Simulation summary

Boltzmann equation in r2SCAN+U, with O's mass set to 51 gives VO [Pmmn] (temperature: 300, mass of: O, mass: 51.0) a r2SCAN+U BTE mode-averaged phonon linewidth normalized by frequency at 300 K with mass substitution on one element of 0.36 %, a relative coherence contribution to the lattice thermal conductivity at 300 K (BTE, r2SCAN+U, mass of one element modified) of 0.23 %, a proportion of heat-carrying phonon scattering caused by 4-phonon interactions at 300 K (Peierls-Boltzmann equation, r2SCAN with a Hubbard U correction, one element assigned a different mass) of 15.2 % and a κ-weighted median phonon MFP at 300 K with mass substitution on one element (Boltzmann transport, r2SCAN with Hubbard U) of 39.8 nm. Boltzmann equation in r2SCAN+U, with O's mass set to 51 predicts that cobalt iron oxide (Co$_2$FeO$_4$) [Imma] (temperature: 300, grain: 50, mass of: O, mass: 51.0) has a r2SCAN+U BTE mode-averaged phonon linewidth normalized by frequency at 300 K with mass substitution on one element of 0.75 %, a relative coherence contribution to the lattice thermal conductivity at 300 K (BTE, r2SCAN+U, mass of one element modified) of 1.90 %, a proportion of heat-carrying phonon scattering caused by 4-phonon interactions at 300 K (Peierls-Boltzmann equation, r2SCAN with a Hubbard U correction, one element assigned a different mass) of 4.0 % and a κ-weighted median phonon MFP at 300 K with mass substitution on one element (Boltzmann transport, r2SCAN with Hubbard U) of 75.8 nm. Boltzmann equation in r2SCAN+U, with Mn's mass set to 24 gives LiNbO3-type MnTiO$_3$ (temperature: 300, mass of: Mn, mass: 24.0) a r2SCAN+U BTE mode-averaged phonon linewidth normalized by frequency at 300 K with mass substitution on one element of 1.90 %, a relative coherence contribution to the lattice thermal conductivity at 300 K (BTE, r2SCAN+U, mass of one element modified) of 7.00 %, a proportion of heat-carrying phonon scattering caused by 4-phonon interactions at 300 K (Peierls-Boltzmann equation, r2SCAN with a Hubbard U correction, one element assigned a different mass) of 5.0 % and a κ-weighted median phonon MFP at 300 K with mass substitution on one element (Boltzmann transport, r2SCAN with Hubbard U) of 25.6 nm. Boltzmann equation in r2SCAN+U+rVV10, with I's mass set to 79.9 gives molybdenum iodide (MoI$_3$) [P6$_3$/mcm] (temperature: 300, mass of: I, mass: 79.9) a r2SCAN+U BTE mode-averaged phonon linewidth normalized by frequency at 300 K with mass substitution on one element of 1.35 %, a relative coherence contribution to the lattice thermal conductivity at 300 K (BTE, r2SCAN+U, mass of one element modified) of 2.09 %, a proportion of heat-carrying phonon scattering caused by 4-phonon interactions at 300 K (Peierls-Boltzmann equation, r2SCAN with a Hubbard U correction, one element assigned a different mass) of 24.3 % and a κ-weighted median phonon MFP at 300 K with mass substitution on one element (Boltzmann transport, r2SCAN with Hubbard U) of 16.5 nm. Boltzmann equation in r2SCAN+U, with Bi's mass set to 45 predicts that R-phase BiFeO$_3$ (temperature: 300, mass of: Bi, mass: 45.0) has a r2SCAN+U BTE mode-averaged phonon linewidth normalized by frequency at 300 K with mass substitution on one element of 5.12 %, a relative coherence contribution to the lattice thermal conductivity at 300 K (BTE, r2SCAN+U, mass of one element modified) of 16.30 %, a proportion of heat-carrying phonon scattering caused by 4-phonon interactions at 300 K (Peierls-Boltzmann equation, r2SCAN with a Hubbard U correction, one element assigned a different mass) of 9.9 % and a κ-weighted median phonon MFP at 300 K with mass substitution on one element (Boltzmann transport, r2SCAN with Hubbard U) of 29.8 nm. Boltzmann equation in r2SCAN+U, with Mg's mass set to 58.7 predicts that magnesium nickel fluoride (MgNi$_2$F$_6$) [P4$_2$/mnm] (temperature: 300, grain: 20, mass of: Mg, mass: 58.7) has a r2SCAN+U BTE mode-averaged phonon linewidth normalized by frequency at 300 K with mass substitution on one element of 1.36 %, a relative coherence contribution to the lattice thermal conductivity at 300 K (BTE, r2SCAN+U, mass of one element modified) of 4.24 %, a proportion of heat-carrying phonon scattering caused by 4-phonon interactions at 300 K (Peierls-Boltzmann equation, r2SCAN with a Hubbard U correction, one element assigned a different mass) of 7.7 % and a κ-weighted median phonon MFP at 300 K with mass substitution on one element (Boltzmann transport, r2SCAN with Hubbard U) of 25.0 nm. Boltzmann equation in r2SCAN+U, with La's mass set to 88.9 predicts that double perovskite La$_2$NiTiO$_6$ (temperature: 300, grain: 50, mass of: La, mass: 88.9) has a r2SCAN+U BTE mode-averaged phonon linewidth normalized by frequency at 300 K with mass substitution on one element of 2.73 %, a relative coherence contribution to the lattice thermal conductivity at 300 K (BTE, r2SCAN+U, mass of one element modified) of 11.12 %, a proportion of heat-carrying phonon scattering caused by 4-phonon interactions at 300 K (Peierls-Boltzmann equation, r2SCAN with a Hubbard U correction, one element assigned a different mass) of 5.2 % and a κ-weighted median phonon MFP at 300 K with mass substitution on one element (Boltzmann transport, r2SCAN with Hubbard U) of 50.8 nm. Boltzmann equation in r2SCAN+U, with Mn's mass set to 24.3 predicts that murdochite-type Mg$_6$MnO$_8$ (temperature: 300, grain: 20, mass of: Mn, mass: 24.3) has a r2SCAN+U BTE mode-averaged phonon linewidth normalized by frequency at 300 K with mass substitution on one element of 0.81 %, a relative coherence contribution to the lattice thermal conductivity at 300 K (BTE, r2SCAN+U, mass of one element modified) of 3.90 %, a proportion of heat-carrying phonon scattering caused by 4-phonon interactions at 300 K (Peierls-Boltzmann equation, r2SCAN with a Hubbard U correction, one element assigned a different mass) of 4.2 % and a κ-weighted median phonon MFP at 300 K with mass substitution on one element (Boltzmann transport, r2SCAN with Hubbard U) of 37.6 nm.